Computed values

| Compound | Case | Method | Highest harmonic vibrational frequency [cm-1] |
|---|---|---|---|
| aqueous [Cu(C3H3NS)(H2O)3]⁺ | distorted tetrahedral, singlet, ligand bound by 1 ring N; ligand, in any protonation state: thiazole | B3LYP-D4/C-PCM with no outer waters | 3840 |
| [Fe(NH3)3(OH)(H2O)]+ (solvent: water) | trigonal bipyramidal, quintet | B3LYP-D4/C-PCM with no outer waters | 3838 |
| aqueous [In(NH3)6]³⁺ | octahedral, singlet | B3LYP-D4/C-PCM with no outer waters | 3555 |
| [TiO(C4H6O6)(H2O)4]2+ cation in aqueous media | distorted octahedral, singlet, ligand bound by 1 carboxyl O, protonated at alcohol O ×2 and carboxyl O ×2; ligand, in any protonation state: L-tartrate | B3LYP-D4/C-PCM with no outer waters | 3805 |
| [Ni(HS)(H2O)5]+ (solvent: water) | octahedral, triplet; ligand, in any protonation state: sulfide | B3LYP-D4/C-PCM with no outer waters | 3832 |
| [WO2(C3H3O4)2(H2O)]⁰(aq) | distorted octahedral, singlet, ligand bound by 3 carboxyl O, protonated at carboxyl O ×2; ligand, in any protonation state: malonate | B3LYP-D4/C-PCM with no outer waters | 3786 |
| [FeF2(H2O)4]⁰(aq) | high-spin octahedral, S = 2 | B3LYP-D4/C-PCM with no outer waters | 3838 |
| [Ru(C2O4)(H2O)4]+ (solvent: water) | octahedral, doublet, ligand bound by 2 carboxyl O; ligand, in any protonation state: oxalate | B3LYP-D4/C-PCM with no outer waters | 3794 |
| [Ru(C2H3N3)(OH)(H2O)4]2+ cation in aqueous media | octahedral, doublet, ligand bound by 1 ring N, protonated at ring N; ligand, in any protonation state: 1,2,3-triazole | B3LYP-D4/C-PCM with no outer waters | 3803 |
| [Au(NH2OH)(H2O)]+ (solvent: water) | linear, singlet, ligand bound by 1 amine N, protonated at O on N; ligand, in any protonation state: hydroxylamine | B3LYP-D4/C-PCM with no outer waters | 3775 |
| aqueous [Cu(NO3)(OH)]⁻ | linear, singlet, ligand bound by 1 O; ligand, in any protonation state: nitrate | B3LYP-D4/C-PCM with no outer waters | 3797 |
| [Zn(C2H2O2S)(H2O)4]⁰(aq) | octahedral, singlet, ligand bound by 1 carboxyl O and 1 thiol S; ligand, in any protonation state: thioglycolate | B3LYP-D4/C-PCM with no outer waters | 3829 |
| [Si(C2H3O2)(OH)4]- in aqueous media | trigonal bipyramidal, singlet, ligand bound by 1 carboxyl O; ligand, in any protonation state: acetate | B3LYP-D4/C-PCM with no outer waters | 3828 |
| aqueous [Cd(C6H5O7)(H2O)5]⁻ | capped trigonal prismatic, singlet, ligand bound by 1 alcohol OH and 1 carboxyl O, protonated at coordinated alcohol O; ligand, in any protonation state: citrate | B3LYP-D4/C-PCM with no outer waters | 3834 |
| [Fe(C2H8N2)(OH)(H2O)3]2+ cation in aqueous media | octahedral, sextet, ligand bound by 2 amine N; ligand, in any protonation state: ethylenediamine | B3LYP-D4/C-PCM with no outer waters | 3821 |
| aqueous [MoOF5(OH)]³⁻ | pentagonal bipyramidal, doublet | B3LYP-D4/C-PCM with no outer waters | 3737 |
| aqueous [Sn(HO2)2(OH)4]²⁻ ion | octahedral, singlet, ligand bound by 2 O, protonated at O ×2; ligand, in any protonation state: peroxide | B3LYP-D4/C-PCM with no outer waters | 3799 |
| [TaCl2(OH)4]- in aqueous media | octahedral, S = 0 | B3LYP-D4/C-PCM with no outer waters | 3835 |
| [Mn(H3SiO4)(H2O)5]+ (solvent: water) | octahedral, sextet, ligand bound by 1 O, protonated at O ×3; ligand, in any protonation state: silicate | B3LYP-D4/C-PCM with no outer waters | 3834 |
| [MoO3(C6H5O)]- in aqueous media | tetrahedral, singlet, ligand bound by 1 phenolic O; ligand, in any protonation state: phenolate | B3LYP-D4/C-PCM with no outer waters | 3203 |
| [Ce(HPO4)(H2O)8]+ (solvent: water) | tricapped trigonal prismatic, doublet, ligand bound by 1 phosphoryl O, protonated at phosphoryl O; ligand, in any protonation state: phosphate | B3LYP-D4/C-PCM with no outer waters | 3839 |
| [VO(O2)2(H2O)]- in aqueous media | roughly pentagonal pyramidal, singlet, ligand bound by 4 O; ligand, in any protonation state: peroxide | B3LYP-D4/C-PCM with no outer waters | 3804 |
| [Ni(NH3)(OH)(H2O)4]+ (solvent: water) | octahedral coordination, spin triplet | B3LYP-D4/C-PCM with no outer waters | 3827 |
| aqueous [Pt(C2H7NO)(H2O)2]²⁺ | square planar, singlet, ligand bound by 1 alcohol OH and 1 amine N, protonated at coordinated alcohol O; ligand, in any protonation state: ethanolamine | B3LYP-D4/C-PCM with no outer waters | 3770 |